Simulation summary

1. near-interface As dangling bond back-bonded to one Al, one Ga and one In in Al2O3/As-terminated In0.5Ga0.5As(001), 1.1 Å into the In0.5Ga0.5As from interface 1, the upper As-terminated (001) face of In0.5Ga0.5As against Al2O3, total charge 0, reaction: among the atoms of As• + HF, a step that breaks F-H and forms As-H: RPBE (remark: one path at one site in one model; a more direct path may be much lower; not checked against measurements) forward activation energy 0.05 eV, activation energy for the reverse reaction, E_a,r 0.71 eV
2. La- and Nb-codoped o-ZrO2 (Pca2₁), La at 3.12% and Nb at 3.12% of the cation sublattice, stress-free, one quasi-random Zr30LaNbO64 cell, uniform polarization reversal with oxygen crossing the cation planes, through Pbcm: r2SCAN+rVV10 (remark: not checked against measurements) ferroelectric switching barrier 124.8 meV per formula unit, end-point energy difference of the switching path (final minus initial) at fixed dopant arrangement 0.4 meV per formula unit, spontaneous polarization P_s (half the switched charge along c) 66.8 μC/cm2
3. a-InGaZnO (In:Ga:Zn = 2:1:1), O atom (bonded to 3 In and 1 Zn; 3.09 Å from the defect) at interstitial H (charge -1; as H on metal; nearest metals In at 1.7 Å, Zn at 2.3 Å, Ga at 3.0 Å, In at 3.4 Å and In at 3.4 Å): r²SCAN (remark: such values missed their lab check; a learned potential made the glass; usually not the lowest form at this charge) ¹⁷O quadrupolar coupling constant C_Q -2.38 MHz, asymmetry parameter η of the electric field gradient tensor 0.64
4. pristine W(110), ordered monolayer of the thiol C12H23F3S (R-SH → RS* + ½ H2, R = 12,12,12-trifluorododecyl): r2SCAN+rVV10 on rev-vdW-DF2 geometries (remark: not checked against measurements; a small difference, which magnifies errors) reaction energy per additional molecule as coverage goes from 3.54 to 4.04 nm⁻² (negative if favourable) -3.4 eV, reaction energy per additional molecule as coverage goes from 4.04 to 4.72 nm⁻² (negative if favourable) -3.7 eV
5. Ruddlesden-Popper Sr4Ti3O10 with 1 Ti replaced by Sn per 2 formula units, stress-free, space group C2/m: r2SCAN+rVV10 (remark: not checked against measurements) Ti-site ECoN 6, Δr_max(Ti) from the ideal site 0.09 Å, average bond length d_av of Sn 2.035 Å, minimum bond length around Sn 2.033 Å, Sn-site ECoN 6, Δr_max(Sn) from the ideal site 0.00 Å
6. a-InGaZnO (In:Ga:Zn = 3:1:2), O atom (bonded to 2 In and 1 Ga at 1.83 to 2.22 Å), defect-free, quenched sample 2: HSE06 on r2SCAN geometries (remark: such values missed their lab check; a learned potential made the glass) ¹⁷O quadrupolar coupling constant C_Q 4.81 MHz
7. bare Cu(111) surface, reaction [C5HF6O2]* + Ru(tmm)(CO)3 → [C5HF6O2]Ru(tmm)(CO)2* + CO (Ru(tmm)(CO)3 = tricarbonyl(trimethylenemethane)ruthenium) at a full inhibitor layer of hexafluoroacetylacetone (enol) (bound by Hhfac → C5HO2F6* + ½ H2; 2.7 per nm²), 1.48 nm² cell: optB88-vdW//r2SCAN+rVV10 (remark: not checked against measurements; the separated products may be too high) reaction energy between isolated reactants and isolated products 1.54 eV
8. the reaction HCl* + O* → OH* + Cl* on Ni/Si-terminated NiSi(111) precovered with 10.4 O per nm², 1.16 nm² cell: harmonic transition-state theory on rev-vdW-DF2 (remark: this method missed its lab check on clean surfaces' barriers; the surface itself rearranges; the layer rearranges into a lower form than its reference; an adsorbed state may be short-lived; the layer has a lower arrangement that the search missed; the layer rearranges into a higher form than its reference, and a lower one may exist; the search may have missed a lower arrangement of the layer; may include a further rebuilding of the surface) log10 of the backward rate constant in site⁻¹ s⁻¹ at 300 °C and unit coverages 7.8